According to r2SCAN+rVV10, Sr2FeSbO6 in C2/m has a calculated band gap Eg of 1.58 eV.

According to HSE, ilmenite-type MgMnO3 has a calculated band gap Eg of 4.22 eV.